We ran DFT (r2SCAN) on an In atom (bonded to 5 O; to 6 O without the defect; 2.96 Å from the defect) at an O vacancy holding two H (charge 0; as two H on metals; the missing O was bonded to 2 In, 1 Ga and 1 Zn; nearest metals Ga at 1.7 Å, Zn at 2.1 Å, In at 2.5 Å, In at 2.8 Å and Ga at 2.9 Å) in amorphous InGaZnO4 of low density (5.53 g/cm³) (remark: not checked against measurements; a learned potential made the glass; with the core hole its sign may differ) and found that its initial-state contribution to the In 1s binding energy shift from the average over In atoms in the defect-free film is 0.20 eV and its initial-state In 1s core-level shift (CLS) from the same atom's binding energy in the pristine structure is 0.06 eV.
When an In atom (bonded to 4 O; to 5 O without the defect; 2.22 Å from the defect) at an O vacancy (charge +2; the missing O was bonded to 1 In, 1 Ga and 1 Zn; nearest metals Zn at 2.2 Å, In at 2.2 Å, Ga at 2.3 Å, Zn at 3.3 Å and In at 3.4 Å) in amorphous In-Ga-Zn oxide (In:Ga:Zn = 4:2:3) is calculated with DFT (r2SCAN) (remark: not checked against measurements; a learned potential made the glass; without the cell's charged background, about 0.2 eV higher per unit of positive charge; with the core hole its sign may differ), the initial-state contribution to the In 1s binding energy shift from the average over In atoms in the defect-free film is 0.31 eV and the initial-state In 1s core-level shift (CLS) from the same atom's binding energy in the pristine structure is 0.51 eV.